We ran PET-OMat-S (machine-learned potential) on Ru2Ni2CuAl5 in P2/m (+2.4% uniaxial strain along [001], other dimensions held) and found that its total energy per atom referenced to zero strain is 5.764 meV/atom and its uniaxial stress σ (positive in tension) is 5.812 GPa.
We ran DFT-PBE on AlGaV2Se8 in C2 (+1.5% biaxial strain in the (001) plane, other dimensions held) (remark: doubtful: it includes the strain energy of another functional's geometry) and found that its total energy per atom referenced to zero strain is -8.576 meV/atom.
We ran DFT (LDA) on alpha-copper indium diselenide (applied [100]–[001] shear of +2.25%) and found that its total energy per atom referenced to zero strain is 1.260 meV/atom and its τ_shear is 0.777 GPa.
We ran PET-OMat-S (machine-learned potential) on NbMo in Cmmm ((100) plane strained biaxially by +3%) and found that its total energy per atom referenced to zero strain is 31.65 meV/atom and its average of the two in-plane principal stresses (tension taken as positive) is 9.783 GPa.
When Cd4S3Se in P-43m (-1% uniaxial strain along [110]) is calculated with PET-OMAD-S (machine-learned potential), the total energy per atom referenced to zero strain is 0.360 meV/atom and the uniaxial stress σ (positive in tension) is -0.451 GPa.
We ran SevenNet-0+D3(BJ) (machine-learned potential) on chromium(II) fluoride in P21/c (uniaxial [100] strain of +2.25%) (remark: doubtful: it relaxed to a cell whose proportions differ from the given one's by over 8%) and found that its total energy per atom referenced to zero strain is 0.391 meV/atom and its uniaxial stress σ (positive in tension) is 0.419 GPa.
When 2H delafossite silver indium oxide (ε_biax = -3% in the (0001) plane, all other strains zero) is calculated with DFT (LDA), the total energy per atom referenced to zero strain is 22.87 meV/atom and the average of the two in-plane principal stresses (tension taken as positive) is -9.106 GPa.
When a 2D sheet of Mo4S6TeSe (isotropic in-plane strain of +1.5%) is calculated with PET-MAD-S 1.6 (machine-learned potential), the total energy per atom referenced to zero strain is 5.774 meV/atom and the avg. in-plane σ2D (tension > 0) is 1.953 N/m.
When LiLaAg2 in P4/mmm (+1.6% [110] uniaxial strain, lateral dimensions fixed) is calculated with PET-OMAD-S (machine-learned potential), the total energy per atom referenced to zero strain is 0.967 meV/atom and the uniaxial stress σ (positive in tension) is 0.830 GPa.
We ran vdW-DF-C09 on WMoO6 in Amm2 ((001) plane strained biaxially by +1.5%) and found that its total energy per atom referenced to zero strain is 7.919 meV/atom and its average of the two in-plane principal stresses (tension taken as positive) is 6.941 GPa.
When Si2CN4 in Aea2 ((001) plane strained biaxially by -1%) is calculated with PET-OMAD-S (machine-learned potential), the total energy per atom referenced to zero strain is 2.966 meV/atom and the average of the two in-plane principal stresses (tension taken as positive) is -3.410 GPa.
When D8m pentamolybdenum trisilicide ((001) plane strained biaxially by -0.5%) is calculated with MACE-MPA-0 (machine-learned potential), the total energy per atom referenced to zero strain is 1.276 meV/atom and the average of the two in-plane principal stresses (tension taken as positive) is -2.878 GPa.
We ran DFT (LDA) on Ta2VC3 in Immm ((100) plane strained biaxially by -1.5%) (remark: doubtful) and found that its total energy per atom referenced to zero strain is 11.11 meV/atom.
We ran DFT (LDA) on wurtzite gallium arsenide in P63mc ((0001) plane strained biaxially by -2.4%) and found that its total energy per atom referenced to zero strain is 14.71 meV/atom and its average of the two in-plane principal stresses (tension taken as positive) is -4.614 GPa.
We ran AM05 on SnSi3 in R3m (+1.5% uniaxial strain along [11-20], other dimensions held) and found that its total energy per atom referenced to zero strain is 2.289 meV/atom and its uniaxial stress σ (positive in tension) is 2.033 GPa.
When In2GaPAs2 in Cm ((001) plane strained biaxially by +1%) is calculated with DFT-PBEsol, the total energy per atom referenced to zero strain is 1.650 meV/atom and the average of the two in-plane principal stresses (tension taken as positive) is 1.026 GPa.
When fluorite-type strontium chloride in Fm-3m (ε_biax = +2% in the (001) plane, all other strains zero) is calculated with CHGNet 0.3.0 (machine-learned potential), the total energy per atom referenced to zero strain is 5.351 meV/atom and the average of the two in-plane principal stresses (tension taken as positive) is 1.508 GPa.
We ran PET-MAD-S 1.6 (machine-learned potential) on mu-Nb7Co6 ((0001) plane strained biaxially by +1.5%) and found that its total energy per atom referenced to zero strain is 6.399 meV/atom and its average of the two in-plane principal stresses (tension taken as positive) is 4.734 GPa.
When MgCdPI in P3m1 (ε_biax = +1% in the (0001) plane, all other strains zero) is calculated with r²SCAN+D3(BJ), the total energy per atom referenced to zero strain is 2.004 meV/atom and the average of the two in-plane principal stresses (tension taken as positive) is 1.051 GPa.
We ran DFT-PBEsol on PdNiGe2 in P21/m (uniaxial [010] strain of -2.25%) (remark: doubtful) and found that its total energy per atom referenced to zero strain is 2.110 meV/atom.
When K3ZnH5 in I4/mcm (-0.75% biaxial strain in the (100) plane) is calculated with PET-OMat-S (machine-learned potential), the total energy per atom referenced to zero strain is 0.211 meV/atom and the average of the two in-plane principal stresses (tension taken as positive) is -0.258 GPa.
When Zn2GaIn3O8 in R-3m ((0001) plane strained biaxially by -2.4%) is calculated with PET-OMat-S (machine-learned potential), the total energy per atom referenced to zero strain is 12.75 meV/atom and the average of the two in-plane principal stresses (tension taken as positive) is -6.939 GPa.
We ran MACE-MPA-0 (machine-learned potential) on TiBiFe2O6 in R3 (+1% biaxial strain in the (0001) plane) and found that its total energy per atom referenced to zero strain is 1.621 meV/atom and its average of the two in-plane principal stresses (tension taken as positive) is 2.148 GPa.
We ran GFN1-xTB (tight binding) on titanium nitride (ε_biax = +2.4% in the (111) plane, all other strains zero) and found that its total energy per atom referenced to zero strain is 18.44 meV/atom and its average of the two in-plane principal stresses (tension taken as positive) is 11.54 GPa.
We ran rigid-ion Morse (force field) on CoZnO2 in P3m1 (+1.5% biaxial strain in the (0001) plane, other dimensions held) (remark: not the ground state) and found that its total energy per atom referenced to zero strain is 4.963 meV/atom and its average of the two in-plane principal stresses (tension taken as positive) is 4.339 GPa.
We ran DFT-PBEsol on Li2TaNbO6 in R3 (-3% uniaxial strain along [0001], other dimensions held) and found that its total energy per atom referenced to zero strain is 8.330 meV/atom and its uniaxial stress σ (positive in tension) is -8.024 GPa.
When SrCaMoWO8 in I-4 ((001) plane strained biaxially by +2%) is calculated with DFT-PBE, the total energy per atom referenced to zero strain is 3.970 meV/atom and the average of the two in-plane principal stresses (tension taken as positive) is 2.284 GPa.
When full-Heusler LiIrGa2 ((001) plane strained biaxially by -3%) is calculated with SevenNet-0 (machine-learned potential), the total energy per atom referenced to zero strain is -1.289 meV/atom and the average of the two in-plane principal stresses (tension taken as positive) is 0.482 GPa.
We ran PET-OMat-S (machine-learned potential) on InGaTe2 in I222 (uniaxial [100] strain of -1%) and found that its total energy per atom referenced to zero strain is 0.396 meV/atom and its uniaxial stress σ (positive in tension) is -0.413 GPa.
When Pb3LaTa3O12 in R3m (uniaxial [0001] strain of -1%) is calculated with PET-OMAD-S+D3(BJ) (machine-learned potential), the total energy per atom referenced to zero strain is 0.656 meV/atom and the uniaxial stress σ (positive in tension) is -1.559 GPa.
We ran MACE-MPA-0 (machine-learned potential) on CoNiSi2 in P21 (uniaxial [001] strain of -1%) and found that its total energy per atom referenced to zero strain is 0.840 meV/atom and its uniaxial stress σ (positive in tension) is -2.501 GPa.
We ran PET-MAD-S 1.6 (machine-learned potential) on Cd2AlIn3O8 in R-3m ((0001) plane strained biaxially by +3.6%) and found that its total energy per atom referenced to zero strain is 27.18 meV/atom and its average of the two in-plane principal stresses (tension taken as positive) is 8.968 GPa.